- In2AsP (P-4m2, No. 115), neutral vacancy on the As sublattice, 32-atom supercell: PBEsol (remark: doubtful) net spin moment of the cell 0.238 μB, largest spin moment on one atom 0.007 μB
- zirconium tin sulfide ZrSn3S8 (R-3m, No. 166), S-site Sb (next to 2 Sn and 1 Zr), doped with 3.12% antimony: SCAN (remark: doubtful) net spin moment of the cell 1 μB
- Sc2InN3 (I4/mmm), Si substituting for N (next to 4 In and 2 Sc), 1 in 15: PBEsol (remark: doubtful) net spin moment of the cell 0.991 μB
- alpha-germanium(IV) nitride, neutral N self-interstitial, 28-atom supercell: PW91 net spin moment of the cell 1 μB, largest spin moment on one atom 0.473 μB
- Al8As7Bi (Pmm2), neutral Al-on-As antisite (site 3 of 5), 32-atom cell: TPSS (remark: doubtful: the moment doesn't fit the electron count, so bands are partly filled on this k-mesh) net spin moment of the cell 0.664 μB, largest spin moment on one atom 0.048 μB
- magnesium zinc chloride MgZnCl4 (P-4m2, No. 115), Mg-site Al, 1-in-4 replacement: rev-vdW-DF2 (remark: doubtful) net spin moment of the cell 0.112 μB, largest spin moment on one atom 0.029 μB
- Al4P3As (Amm2), neutral P vacancy (site 1 of 2), 32-atom cell: PBE (remark: doubtful) net spin moment of the cell 0.330 μB, largest spin moment on one atom 0.026 μB
- In4Te2SeS (P3m1, No. 156), S-site Sb, 1-in-4 replacement: vdW-DF-C09 (remark: doubtful) net spin moment of the cell 0.284 μB, largest spin moment on one atom 0.056 μB
- InGaAl2O6 (R3), N substituting for O (3-fold site), 16.7% N: PBEsol net spin moment of the cell 1 μB, largest spin moment on one atom 0.271 μB
- CsSbP2O8 (P-3), neutral P vacancy, 36-atom cell: PBEsol+D3 net spin moment of the cell 1 μB, largest spin moment on one atom 0.582 μB
- chalcopyrite silver gallium telluride, Ga-site Ti, 1-in-8 replacement: r2SCAN net spin moment of the cell 0.999 μB, largest spin moment on one atom 0.889 μB
- aluminum monoxycarbide (P-6m2, No. 187), neutral vacancy on the Al sublattice (next to 3 C and 2 O), 32-atom supercell: WC net spin moment of the cell 1 μB, largest spin moment on one atom 0.215 μB
- Ga4TeSe3 (P3m1, No. 156), Ga-site Si (site 4 of 4), doped with 25% silicon: r2SCAN (remark: doubtful) net spin moment of the cell 0.109 μB, largest spin moment on one atom 0.024 μB
- 4H-silicon carbide, neutral C self-interstitial, 32-atom supercell: PBE (remark: doubtful: the moment doesn't fit the electron count, so bands are partly filled on this k-mesh) net spin moment of the cell 0.873 μB, largest spin moment on one atom 0.132 μB
- aluminum vanadium carbide AlVC2 (P63mc, No. 186), neutral C self-interstitial, 32-atom supercell: PBEsol (remark: doubtful) net spin moment of the cell 0.095 μB
- calcium chromite (I41/amd, No. 141), Cr-site Cd, 1-in-8 replacement: PBEsol net spin moment of the cell 20 μB, largest spin moment on one atom 2.812 μB
- Al7P6As (Cm, No. 8), neutral vacancy on the Al sublattice (site 3 of 7), 42-atom supercell: r2SCAN+rVV10 (remark: doubtful: the moment doesn't fit the electron count, so bands are partly filled on this k-mesh) net spin moment of the cell 2.504 μB, largest spin moment on one atom 0.284 μB
- GeSi5N8 (Pm, No. 6), neutral vacancy on the N sublattice (site 1 of 8), 28-atom supercell: PBE (remark: doubtful) net spin moment of the cell 0.956 μB
- TiO2 (I41/amd), Al substituting for Ti, under +2.4% of biaxial strain in the (001) plane, 1 in 8: PBEsol+U net spin moment of the cell 1 μB, largest spin moment on one atom 0.126 μB
- scandium zinc indium oxide ScZnInO4 (R3m, No. 160), Zn-site Ga, 1-in-4 replacement: PBEsol (remark: doubtful) net spin moment of the cell 0.123 μB, largest spin moment on one atom 0.024 μB
- marcasite-type ruthenium diantimonide, Ru-site Cu, 1-in-8 replacement: PBE (remark: doubtful) net spin moment of the cell 0.477 μB, largest spin moment on one atom 0.119 μB
- barium silver titanium sulfide BaAg2TiS4 (I222, No. 23), neutral Ti-on-Ag antisite defect, 32-atom supercell: r2SCAN+D3(BJ) net spin moment of the cell 3 μB, largest spin moment on one atom 1.170 μB
- indium gallium phosphide In4GaP5 (Cm, No. 8), In-site Pb (site 4 of 4), 1-in-12 replacement: PBEsol (remark: doubtful) net spin moment of the cell 0.274 μB, largest spin moment on one atom 0.034 μB
- rubidium vanadium chloride RbVCl3 (P63/mmc, No. 194), Cl-site S, doped with 5.56% sulfur: PBE net spin moment of the cell 16.99 μB, largest spin moment on one atom 2.560 μB